According to ωB97X-D3(BJ), gaseous WO2(NMe2)⁻ (singlet, anion of: (dimethylamido)dioxotungsten) has a ZPE correction of 2.383 eV.
At the ωB97X-D3(BJ) level, gaseous BiCl3⁻ (doublet, anion of: bismuth trichloride) shows a ZPE correction of 0.057 eV.
According to ωB97X-D3(BJ), gaseous CoOI (name: iodooxocobalt) has a ZPE correction of 0.081 eV.
According to ωB97X-D3(BJ), gaseous BiOCl (name: chlorooxobismuth) has a ZPE correction of 0.085 eV.